Simulation summary

[r2SCAN+rVV10] La2RuAlO6 [P4/mmm]: D(E) averaged from about 0.2 eV below to about 0.2 eV above E_F = 0.165 states/eV per atom, spin polarization near the Fermi level = -86.79 %
[PBE+D3(BJ)] ZrS2 [P-3m1]: elastic tensor component C33 = 45.67 GPa, elastic tensor component C44 = 12.48 GPa, Poisson's ratio (Voigt–Reuss–Hill average) = 0.214
[PBE] Ta2Nb2MoC5 [R-3m], biaxially strained by +3% in the (0001) plane: D(E) averaged from about 0.2 eV below to about 0.2 eV above E_F = 0.453 states/eV per atom, strain energy per atom = 33.98 meV/atom, mean in-plane stress σ_∥ (positive = tensile) = 15.62 GPa
[rev-vdW-DF2] PbSi3C3Sn [P3m1], biaxially strained by -0.8% in the (0001) plane: calculated bandgap energy = 0.00 eV
[rev-vdW-DF2] NiBrI [R3m], +1% biaxial strain in the (0001) plane: maximum local spin moment = 1.236 μB, strain energy per atom = 1.371 meV/atom, mean in-plane stress σ_∥ (positive = tensile) = 0.928 GPa
[r2SCAN] arsenic(III) selenide (As2Se3), nanosheet (remark: doubtful: it includes the strain energy of another functional's geometry): formation energy from the elements = -0.08 eV per atom
[MACE-MPA-0 (machine-learned potential)] strontium disilicide (SrSi2) [R-3m]: G_H = 37.43 GPa, E_Hill = 93.85 GPa, elastic tensor component C11 = 119.7 GPa, elastic tensor component C12 = 45.15 GPa, elastic tensor component C13 = 35.83 GPa, elastic tensor component C33 = 101.8 GPa
[PBE] fcc nickel: magnetic moment = 0.67 μ_B/atom [lab value: saturation moment per atom = 0.606 μB (fcc, 0 K)]
[LDA] W2Mo2Se3Te5 [Pm], +1.5% biaxial strain in the (001) plane, other dimensions held: calculated bandgap energy = 0.00 eV
[PBEsol] aluminium sulphide (Al2S3) [R-3c], same cell size and shape as Fe2S3: mean nearest-neighbour distance = 2.179 Å, Al-site bond length averaged over the 6 nearest neighbours = 2.225 Å
[PBE] Cd2HgS2Se [Imm2] (remark: doubtful: the gap is so narrow that the bands may be inverted): hole eff. mass (directional harmonic avg.) = 0.085 m_0
[PBEsol] PtPdSe4 [P21/c], -1.6% uniaxial strain along [001]: length of lattice vector a = 7.864 Å, b lattice parameter = 5.740 Å, lattice parameter c = 5.770 Å, volumetric mass density = 7.873 g/cm3, mean nearest-neighbour distance = 2.409 Å, shortest Se nearest-neighbour distance = 2.392 Å
[PBEsol] HfSeTe, sheet, +0.75% biaxial strain in its plane: calculated bandgap energy = 0.00 eV
[B3LYP] fluorite titania [Fm-3m]: calculated bandgap energy = 2.90 eV [lab value: TiO2 (phase not stated): band gap = 3.03 eV (0 K)]
[GFN1-xTB (tight binding)] ordered Si0.5Sn0.5 [P63/mmc]: elastic tensor component C44 = 20.85 GPa
[r2SCAN] BaPbSn2O6 [P4/mmm], -3% uniaxial deformation along [110]: calculated bandgap energy = 1.54 eV
[GW (G0W0@PBE)] Li2ZrTeO6 [R3]: calculated bandgap energy = 5.28 eV [lab value: band gap = 4.06 eV]
[PET-OMat-S (machine-learned potential)] HfMo2VO8 [P-4m2] (remark: doubtful: it relaxed to a cell whose proportions differ from the given one's by over 8%): volume = 13.1 Å³ per atom
[PBEsol] Ga2AlAs3 [P3m1], biaxially strained by +1.2% in the (0001) plane (remark: doubtful): d_max from As to its first coordination shell = 2.474 Å
[PET-OMAD-S+D3(BJ) (machine-learned potential)] tetragonal magnesium difluoride, biaxially strained by -3.6% in the (001) plane: strain energy per atom = 17.82 meV/atom, mean in-plane stress σ_∥ (positive = tensile) = -7.639 GPa
[SevenNet-0 (machine-learned potential)] GeSi2N4 [R3m], biaxially strained by +2.4% in the (11-20) plane: volume = 9.4 Å³ per atom
[PET-OMAD-S (machine-learned potential)] TaVN2 [Pmm2]: formation energy from the elements = -1.33 eV per atom
[PET-MAD-S 1.6 (machine-learned potential)] ordered Hg0.5Zn0.5Se0.5Te0.5 [P3m1], same cell size and shape as CdZnSeTe (remark: without LO-TO splitting): top zone-centre optical mode = 207 cm⁻¹
[PW91+SOC] WC-type molybdenum mononitride: D(E) averaged from about 0.2 eV below to about 0.2 eV above E_F = 0.564 states/eV per atom, average Fermi velocity = 6.037 10⁵ m/s